DFT results

Task: estimate the PBE+D3(BJ) result for a sheet of Ga3P3H2 (R3m) (2 layers) (remark: doubtful).
Answer: electron affinity (EA) 2.20 eV

Task: estimate the DFT-PBE result for Nb3Ni8 (C2/m).
Answer: DOS within ~0.4 eV of EF 0.603 states/eV per atom